Simulation summary

formula  space group  experiment  method  remark  result
BiGeNaTe₃  P3m1  -  r²SCAN+rVV10  -  lattice thermal conductivity along a at 300 K by the Boltzmann equation in r2SCAN 1.00 W/(m K); lattice thermal conductivity along b at 300 K by the Boltzmann equation in r2SCAN 1.00 W/(m K); lattice thermal conductivity along c at 300 K by the Boltzmann equation in r2SCAN 0.49 W/(m K); free path beyond which half of the heat is carried at 300 K by the Boltzmann equation in r2SCAN 8.1 nm; mean lattice thermal conductivity with one isotope of each element at 300 K by the Boltzmann equation in r2SCAN 0.83 W/(m K); share of the heat-carrying phonons' scattering that is by four-phonon collisions at 300 K by the Boltzmann equation in r2SCAN 11.4 %
BO₄Ta  I4₁/amd  -  DFT-r2SCAN  -  lattice thermal conductivity along a at 300 K by the Boltzmann equation in r2SCAN 43.12 W/(m K); lattice thermal conductivity along b at 300 K by the Boltzmann equation in r2SCAN 43.12 W/(m K); lattice thermal conductivity along c at 300 K by the Boltzmann equation in r2SCAN 51.90 W/(m K); free path beyond which half of the heat is carried at 300 K by the Boltzmann equation in r2SCAN 187.1 nm; mean lattice thermal conductivity with one isotope of each element at 300 K by the Boltzmann equation in r2SCAN 46.21 W/(m K); share of the heat-carrying phonons' scattering that is by four-phonon collisions at 300 K by the Boltzmann equation in r2SCAN 2.4 %
Mn₅O₈  C2/m  -  DFT-r2SCAN  without scattering by spins  lattice thermal conductivity along a at 300 K by the Boltzmann equation in r2SCAN 9.59 W/(m K); lattice thermal conductivity along b at 300 K by the Boltzmann equation in r2SCAN 14.08 W/(m K); lattice thermal conductivity along c at 300 K by the Boltzmann equation in r2SCAN 14.70 W/(m K); mean lattice thermal conductivity with one isotope of each element at 300 K by the Boltzmann equation in r2SCAN 12.42 W/(m K); lattice thermal conductivity in its best direction at 300 K by the Boltzmann equation in r2SCAN 14.78 W/(m K)
Ba6ThO8  Fm-3m  -  DFT-r2SCAN  -  lattice thermal conductivity along a at 300 K by the Boltzmann equation in r2SCAN 1.61 W/(m K); lattice thermal conductivity along b at 300 K by the Boltzmann equation in r2SCAN 1.61 W/(m K); lattice thermal conductivity along c at 300 K by the Boltzmann equation in r2SCAN 1.61 W/(m K); free path beyond which half of the heat is carried at 300 K by the Boltzmann equation in r2SCAN 5.9 nm; mean lattice thermal conductivity with one isotope of each element at 300 K by the Boltzmann equation in r2SCAN 1.61 W/(m K); share of the heat-carrying phonons' scattering that is by four-phonon collisions at 300 K by the Boltzmann equation in r2SCAN 16.3 %
CuGa₃P₂Se₂  P4̄m2  -  r²SCAN+rVV10  -  lattice thermal conductivity along a at 300 K by the Boltzmann equation in r2SCAN 13.58 W/(m K); lattice thermal conductivity along b at 300 K by the Boltzmann equation in r2SCAN 13.58 W/(m K); lattice thermal conductivity along c at 300 K by the Boltzmann equation in r2SCAN 7.23 W/(m K); free path beyond which half of the heat is carried at 300 K by the Boltzmann equation in r2SCAN 152.3 nm; mean lattice thermal conductivity with one isotope of each element at 300 K by the Boltzmann equation in r2SCAN 11.71 W/(m K); share of the heat-carrying phonons' scattering that is by four-phonon collisions at 300 K by the Boltzmann equation in r2SCAN 12.6 %
Li₂SiTe₄Zn  I4̄2m  -  DFT-r2SCAN  -  lattice thermal conductivity along a at 300 K by the Boltzmann equation in r2SCAN 6.96 W/(m K); lattice thermal conductivity along b at 300 K by the Boltzmann equation in r2SCAN 6.96 W/(m K); lattice thermal conductivity along c at 300 K by the Boltzmann equation in r2SCAN 3.28 W/(m K); free path beyond which half of the heat is carried at 300 K by the Boltzmann equation in r2SCAN 55.3 nm; mean lattice thermal conductivity with one isotope of each element at 300 K by the Boltzmann equation in r2SCAN 5.95 W/(m K); share of the heat-carrying phonons' scattering that is by four-phonon collisions at 300 K by the Boltzmann equation in r2SCAN 15.4 %
Ga₂O₅Si  Pnnm  -  DFT-r2SCAN  -  lattice thermal conductivity along a at 300 K by the Boltzmann equation in r2SCAN 3.82 W/(m K); lattice thermal conductivity along b at 300 K by the Boltzmann equation in r2SCAN 5.90 W/(m K); lattice thermal conductivity along c at 300 K by the Boltzmann equation in r2SCAN 6.55 W/(m K); free path beyond which half of the heat is carried at 300 K by the Boltzmann equation in r2SCAN 49.8 nm; mean lattice thermal conductivity with one isotope of each element at 300 K by the Boltzmann equation in r2SCAN 5.46 W/(m K); share of the heat-carrying phonons' scattering that is by four-phonon collisions at 300 K by the Boltzmann equation in r2SCAN 12.0 %
As₂MgO₆  P3̄1m  -  DFT-r2SCAN  -  lattice thermal conductivity along a at 300 K by the Boltzmann equation in r2SCAN 24.81 W/(m K); lattice thermal conductivity along b at 300 K by the Boltzmann equation in r2SCAN 24.81 W/(m K); lattice thermal conductivity along c at 300 K by the Boltzmann equation in r2SCAN 9.37 W/(m K); free path beyond which half of the heat is carried at 300 K by the Boltzmann equation in r2SCAN 44.4 nm; mean lattice thermal conductivity with one isotope of each element at 300 K by the Boltzmann equation in r2SCAN 19.84 W/(m K); share of the heat-carrying phonons' scattering that is by four-phonon collisions at 300 K by the Boltzmann equation in r2SCAN 3.9 %
B₂C₆Ca  Fmm2  -  DFT-r2SCAN  -  lattice thermal conductivity along a at 300 K by the Boltzmann equation in r2SCAN 83.43 W/(m K); lattice thermal conductivity along b at 300 K by the Boltzmann equation in r2SCAN 10.15 W/(m K); lattice thermal conductivity along c at 300 K by the Boltzmann equation in r2SCAN 72.77 W/(m K); free path beyond which half of the heat is carried at 300 K by the Boltzmann equation in r2SCAN 34.5 nm; mean lattice thermal conductivity with one isotope of each element at 300 K by the Boltzmann equation in r2SCAN 62.63 W/(m K); share of the heat-carrying phonons' scattering that is by four-phonon collisions at 300 K by the Boltzmann equation in r2SCAN 5.0 %
HgIn₂O₄  Fd3̄m  -  DFT-r2SCAN  -  lattice thermal conductivity along a at 300 K by the Boltzmann equation in r2SCAN 4.29 W/(m K); lattice thermal conductivity along b at 300 K by the Boltzmann equation in r2SCAN 4.29 W/(m K); lattice thermal conductivity along c at 300 K by the Boltzmann equation in r2SCAN 4.29 W/(m K); free path beyond which half of the heat is carried at 300 K by the Boltzmann equation in r2SCAN 8.3 nm; mean lattice thermal conductivity with one isotope of each element at 300 K by the Boltzmann equation in r2SCAN 4.29 W/(m K); share of the heat-carrying phonons' scattering that is by four-phonon collisions at 300 K by the Boltzmann equation in r2SCAN 8.6 %
GeK₂MgTe₄  I4̄2m  -  r²SCAN+rVV10  -  lattice thermal conductivity along a at 300 K by the Boltzmann equation in r2SCAN 0.88 W/(m K); lattice thermal conductivity along b at 300 K by the Boltzmann equation in r2SCAN 0.88 W/(m K); lattice thermal conductivity along c at 300 K by the Boltzmann equation in r2SCAN 2.12 W/(m K); free path beyond which half of the heat is carried at 300 K by the Boltzmann equation in r2SCAN 16.6 nm; mean lattice thermal conductivity with one isotope of each element at 300 K by the Boltzmann equation in r2SCAN 1.32 W/(m K); share of the heat-carrying phonons' scattering that is by four-phonon collisions at 300 K by the Boltzmann equation in r2SCAN 10.5 %
CsTe2O6  R-3m  -  DFT-r2SCAN  -  lattice thermal conductivity along a at 300 K by the Boltzmann equation in r2SCAN 2.45 W/(m K); lattice thermal conductivity along b at 300 K by the Boltzmann equation in r2SCAN 2.45 W/(m K); lattice thermal conductivity along c at 300 K by the Boltzmann equation in r2SCAN 2.54 W/(m K); free path beyond which half of the heat is carried at 300 K by the Boltzmann equation in r2SCAN 10.0 nm; mean lattice thermal conductivity with one isotope of each element at 300 K by the Boltzmann equation in r2SCAN 2.49 W/(m K); share of the heat-carrying phonons' scattering that is by four-phonon collisions at 300 K by the Boltzmann equation in r2SCAN 12.4 %
ordered Sc₂Te₂.₅Se₀.₅  C2/m  -  DFT-r2SCAN  without scattering by electrons  lattice thermal conductivity along a at 300 K by the Boltzmann equation in r2SCAN 2.01 W/(m K); lattice thermal conductivity along b at 300 K by the Boltzmann equation in r2SCAN 3.40 W/(m K); lattice thermal conductivity along c at 300 K by the Boltzmann equation in r2SCAN 1.42 W/(m K); mean lattice thermal conductivity with one isotope of each element at 300 K by the Boltzmann equation in r2SCAN 2.30 W/(m K); lattice thermal conductivity in its best direction at 300 K by the Boltzmann equation in r2SCAN 3.40 W/(m K)
Al₂GeMgN₄  I4̄2m  -  DFT-r2SCAN  -  lattice thermal conductivity along a at 300 K by the Boltzmann equation in r2SCAN 93.52 W/(m K); lattice thermal conductivity along b at 300 K by the Boltzmann equation in r2SCAN 93.52 W/(m K); lattice thermal conductivity along c at 300 K by the Boltzmann equation in r2SCAN 90.02 W/(m K); free path beyond which half of the heat is carried at 300 K by the Boltzmann equation in r2SCAN 190.6 nm; mean lattice thermal conductivity with one isotope of each element at 300 K by the Boltzmann equation in r2SCAN 104.73 W/(m K); share of the heat-carrying phonons' scattering that is by four-phonon collisions at 300 K by the Boltzmann equation in r2SCAN 1.5 %
Cu₃S₂TaTe₂  Cmm2  -  r²SCAN+rVV10  -  lattice thermal conductivity along a at 300 K by the Boltzmann equation in r2SCAN 5.79 W/(m K); lattice thermal conductivity along b at 300 K by the Boltzmann equation in r2SCAN 5.56 W/(m K); lattice thermal conductivity along c at 300 K by the Boltzmann equation in r2SCAN 4.93 W/(m K); free path beyond which half of the heat is carried at 300 K by the Boltzmann equation in r2SCAN 80.8 nm; mean lattice thermal conductivity with one isotope of each element at 300 K by the Boltzmann equation in r2SCAN 5.51 W/(m K); share of the heat-carrying phonons' scattering that is by four-phonon collisions at 300 K by the Boltzmann equation in r2SCAN 9.9 %
Tb2CTe  P63/mmc  -  DFT-r2SCAN  without scattering by electrons; metallic, and in good metals electrons carry most of the heat; the lattice part leaves out scattering by electrons, so may be too high  lattice thermal conductivity along a at 300 K by the Boltzmann equation in r2SCAN 5.70 W/(m K); lattice thermal conductivity along b at 300 K by the Boltzmann equation in r2SCAN 5.70 W/(m K); lattice thermal conductivity along c at 300 K by the Boltzmann equation in r2SCAN 5.42 W/(m K); mean lattice thermal conductivity with one isotope of each element at 300 K by the Boltzmann equation in r2SCAN 5.74 W/(m K); lattice thermal conductivity in its best direction at 300 K by the Boltzmann equation in r2SCAN 5.70 W/(m K)
Al₂BiS₄  P4/nnc  -  r²SCAN+rVV10  -  lattice thermal conductivity along a at 300 K by the Boltzmann equation in r2SCAN 4.24 W/(m K); lattice thermal conductivity along b at 300 K by the Boltzmann equation in r2SCAN 4.24 W/(m K); lattice thermal conductivity along c at 300 K by the Boltzmann equation in r2SCAN 8.82 W/(m K); free path beyond which half of the heat is carried at 300 K by the Boltzmann equation in r2SCAN 63.9 nm; mean lattice thermal conductivity with one isotope of each element at 300 K by the Boltzmann equation in r2SCAN 5.82 W/(m K); share of the heat-carrying phonons' scattering that is by four-phonon collisions at 300 K by the Boltzmann equation in r2SCAN 6.6 %
N₆WZr₃  Cmc2₁  -  DFT-r2SCAN  -  lattice thermal conductivity along a at 300 K by the Boltzmann equation in r2SCAN 7.06 W/(m K); lattice thermal conductivity along b at 300 K by the Boltzmann equation in r2SCAN 4.64 W/(m K); lattice thermal conductivity along c at 300 K by the Boltzmann equation in r2SCAN 7.72 W/(m K); free path beyond which half of the heat is carried at 300 K by the Boltzmann equation in r2SCAN 45.4 nm; mean lattice thermal conductivity with one isotope of each element at 300 K by the Boltzmann equation in r2SCAN 6.52 W/(m K); share of the heat-carrying phonons' scattering that is by four-phonon collisions at 300 K by the Boltzmann equation in r2SCAN 3.1 %
SrCa(CO3)2  Pmc21  -  DFT-r2SCAN  -  lattice thermal conductivity along a at 300 K by the Boltzmann equation in r2SCAN 1.23 W/(m K); lattice thermal conductivity along b at 300 K by the Boltzmann equation in r2SCAN 1.56 W/(m K); lattice thermal conductivity along c at 300 K by the Boltzmann equation in r2SCAN 1.61 W/(m K); free path beyond which half of the heat is carried at 300 K by the Boltzmann equation in r2SCAN 6.6 nm; mean lattice thermal conductivity with one isotope of each element at 300 K by the Boltzmann equation in r2SCAN 1.48 W/(m K); share of the heat-carrying phonons' scattering that is by four-phonon collisions at 300 K by the Boltzmann equation in r2SCAN 30.0 %
CdSSe₄Zn₄  Imm2  -  DFT-r2SCAN  -  lattice thermal conductivity along a at 300 K by the Boltzmann equation in r2SCAN 11.04 W/(m K); lattice thermal conductivity along b at 300 K by the Boltzmann equation in r2SCAN 8.23 W/(m K); lattice thermal conductivity along c at 300 K by the Boltzmann equation in r2SCAN 9.35 W/(m K); free path beyond which half of the heat is carried at 300 K by the Boltzmann equation in r2SCAN 197.1 nm; mean lattice thermal conductivity with one isotope of each element at 300 K by the Boltzmann equation in r2SCAN 9.84 W/(m K); share of the heat-carrying phonons' scattering that is by four-phonon collisions in r2SCAN at 300 K 16.5 %
Ag₂SiTe₄Zn  I4̄  -  r²SCAN+rVV10  -  lattice thermal conductivity along a at 300 K by the Boltzmann equation in r2SCAN 1.15 W/(m K); lattice thermal conductivity along b at 300 K by the Boltzmann equation in r2SCAN 1.15 W/(m K); lattice thermal conductivity along c at 300 K by the Boltzmann equation in r2SCAN 1.00 W/(m K); free path beyond which half of the heat is carried at 300 K by the Boltzmann equation in r2SCAN 38.8 nm; mean lattice thermal conductivity with one isotope of each element at 300 K by the Boltzmann equation in r2SCAN 1.11 W/(m K); share of the heat-carrying phonons' scattering that is by four-phonon collisions at 300 K by the Boltzmann equation in r2SCAN 26.7 %
AlCdCuTe₃  Cm  -  DFT-r2SCAN  -  lattice thermal conductivity along a at 300 K by the Boltzmann equation in r2SCAN 4.90 W/(m K); lattice thermal conductivity along b at 300 K by the Boltzmann equation in r2SCAN 6.25 W/(m K); lattice thermal conductivity along c at 300 K by the Boltzmann equation in r2SCAN 5.06 W/(m K); free path beyond which half of the heat is carried at 300 K by the Boltzmann equation in r2SCAN 131.1 nm; mean lattice thermal conductivity with one isotope of each element at 300 K by the Boltzmann equation in r2SCAN 5.50 W/(m K); share of the heat-carrying phonons' scattering that is by four-phonon collisions at 300 K by the Boltzmann equation in r2SCAN 16.0 %
CdCu₂S₈Sn₃  R3̄m  -  DFT-r2SCAN  -  lattice thermal conductivity along a at 300 K by the Boltzmann equation in r2SCAN 5.04 W/(m K); lattice thermal conductivity along b at 300 K by the Boltzmann equation in r2SCAN 5.04 W/(m K); lattice thermal conductivity along c at 300 K by the Boltzmann equation in r2SCAN 1.51 W/(m K); free path beyond which half of the heat is carried at 300 K by the Boltzmann equation in r2SCAN 81.9 nm; mean lattice thermal conductivity with one isotope of each element at 300 K by the Boltzmann equation in r2SCAN 3.91 W/(m K); share of the heat-carrying phonons' scattering that is by four-phonon collisions at 300 K by the Boltzmann equation in r2SCAN 8.5 %
BeP₂Sn  I4̄2d  -  r²SCAN+rVV10  -  lattice thermal conductivity along a at 300 K by the Boltzmann equation in r2SCAN 36.43 W/(m K); lattice thermal conductivity along b at 300 K by the Boltzmann equation in r2SCAN 36.43 W/(m K); lattice thermal conductivity along c at 300 K by the Boltzmann equation in r2SCAN 32.65 W/(m K); free path beyond which half of the heat is carried at 300 K by the Boltzmann equation in r2SCAN 413.8 nm; mean lattice thermal conductivity with one isotope of each element at 300 K by the Boltzmann equation in r2SCAN 41.53 W/(m K); share of the heat-carrying phonons' scattering that is by four-phonon collisions at 300 K by the Boltzmann equation in r2SCAN 6.6 %
CdCu₂GeS₂Te₂  C2  -  DFT-r2SCAN  -  lattice thermal conductivity along a at 300 K by the Boltzmann equation in r2SCAN 3.66 W/(m K); lattice thermal conductivity along b at 300 K by the Boltzmann equation in r2SCAN 3.78 W/(m K); lattice thermal conductivity along c at 300 K by the Boltzmann equation in r2SCAN 3.75 W/(m K); free path beyond which half of the heat is carried at 300 K by the Boltzmann equation in r2SCAN 115.0 nm; mean lattice thermal conductivity with one isotope of each element at 300 K by the Boltzmann equation in r2SCAN 3.70 W/(m K); share of the heat-carrying phonons' scattering that is by four-phonon collisions in r2SCAN at 300 K 14.1 %
α-Mg2V2O7  P21/c  -  DFT-r2SCAN  -  lattice thermal conductivity along a at 300 K by the Boltzmann equation in r2SCAN 6.63 W/(m K); lattice thermal conductivity along b at 300 K by the Boltzmann equation in r2SCAN 7.38 W/(m K); lattice thermal conductivity along c at 300 K by the Boltzmann equation in r2SCAN 6.58 W/(m K); free path beyond which half of the heat is carried at 300 K by the Boltzmann equation in r2SCAN 52.7 nm; mean lattice thermal conductivity with one isotope of each element at 300 K by the Boltzmann equation in r2SCAN 6.96 W/(m K); share of the heat-carrying phonons' scattering that is by four-phonon collisions at 300 K by the Boltzmann equation in r2SCAN 3.8 %
MgPdTe  F4̄3m  -  r²SCAN+rVV10  without scattering by electrons; metallic, and in good metals electrons carry most of the heat; the lattice part leaves out scattering by electrons, so may be too high  lattice thermal conductivity along a at 300 K by the Boltzmann equation in r2SCAN 5.41 W/(m K); lattice thermal conductivity along b at 300 K by the Boltzmann equation in r2SCAN 5.41 W/(m K); lattice thermal conductivity along c at 300 K by the Boltzmann equation in r2SCAN 5.41 W/(m K); mean lattice thermal conductivity with one isotope of each element at 300 K by the Boltzmann equation in r2SCAN 5.50 W/(m K); lattice thermal conductivity in its best direction at 300 K by the Boltzmann equation in r2SCAN 5.41 W/(m K)
antifluorite Na₂Te  -  -  DFT-r2SCAN  -  lattice thermal conductivity along a at 300 K by the Boltzmann equation in r2SCAN 3.87 W/(m K); lattice thermal conductivity along b at 300 K by the Boltzmann equation in r2SCAN 3.87 W/(m K); lattice thermal conductivity along c at 300 K by the Boltzmann equation in r2SCAN 3.87 W/(m K); free path beyond which half of the heat is carried at 300 K by the Boltzmann equation in r2SCAN 30.3 nm; mean lattice thermal conductivity with one isotope of each element at 300 K by the Boltzmann equation in r2SCAN 3.90 W/(m K); share of the heat-carrying phonons' scattering that is by four-phonon collisions at 300 K by the Boltzmann equation in r2SCAN 12.0 %
defect chalcopyrite HgIn₂Te₄  I4̄  -  r²SCAN+rVV10  -  lattice thermal conductivity along a at 300 K by the Boltzmann equation in r2SCAN 1.54 W/(m K); lattice thermal conductivity along b at 300 K by the Boltzmann equation in r2SCAN 1.54 W/(m K); lattice thermal conductivity along c at 300 K by the Boltzmann equation in r2SCAN 1.44 W/(m K); free path beyond which half of the heat is carried at 300 K by the Boltzmann equation in r2SCAN 52.2 nm; mean lattice thermal conductivity with one isotope of each element at 300 K by the Boltzmann equation in r2SCAN 1.52 W/(m K); share of the heat-carrying phonons' scattering that is by four-phonon collisions at 300 K by the Boltzmann equation in r2SCAN 17.4 %
AlCdSbTe  R3m  -  DFT-r2SCAN  -  lattice thermal conductivity along a at 300 K by the Boltzmann equation in r2SCAN 9.83 W/(m K); lattice thermal conductivity along b at 300 K by the Boltzmann equation in r2SCAN 9.83 W/(m K); lattice thermal conductivity along c at 300 K by the Boltzmann equation in r2SCAN 7.02 W/(m K); free path beyond which half of the heat is carried at 300 K by the Boltzmann equation in r2SCAN 62.0 nm; mean lattice thermal conductivity with one isotope of each element at 300 K by the Boltzmann equation in r2SCAN 9.08 W/(m K); share of the heat-carrying phonons' scattering that is by four-phonon collisions at 300 K by the Boltzmann equation in r2SCAN 19.7 %
2H-CSi  -  CSi (4H, P63mc): thermal conductivity 345 W/(m K) (single crystal, along c, 300 K, semi-insulating); CSi (6H, P63mc): thermal conductivity 4.9 W/(cm K) (in the basal plane, 298 K)  DFT-r2SCAN  -  lattice thermal conductivity along a at 300 K by the Boltzmann equation in r2SCAN 501.83 W/(m K); lattice thermal conductivity along b at 300 K by the Boltzmann equation in r2SCAN 501.83 W/(m K); lattice thermal conductivity along c at 300 K by the Boltzmann equation in r2SCAN 428.99 W/(m K); free path beyond which half of the heat is carried at 300 K by the Boltzmann equation in r2SCAN 955.6 nm; mean lattice thermal conductivity with one isotope of each element at 300 K by the Boltzmann equation in r2SCAN 538.01 W/(m K); share of the heat-carrying phonons' scattering that is by four-phonon collisions at 300 K by the Boltzmann equation in r2SCAN 1.2 %
InSbSe  Pm  -  r²SCAN+rVV10  -  lattice thermal conductivity along a at 300 K by the Boltzmann equation in r2SCAN 1.99 W/(m K); lattice thermal conductivity along b at 300 K by the Boltzmann equation in r2SCAN 7.03 W/(m K); lattice thermal conductivity along c at 300 K by the Boltzmann equation in r2SCAN 0.98 W/(m K); free path beyond which half of the heat is carried at 300 K by the Boltzmann equation in r2SCAN 36.2 nm; mean lattice thermal conductivity with one isotope of each element at 300 K by the Boltzmann equation in r2SCAN 3.33 W/(m K); share of the heat-carrying phonons' scattering that is by four-phonon collisions at 300 K by the Boltzmann equation in r2SCAN 13.3 %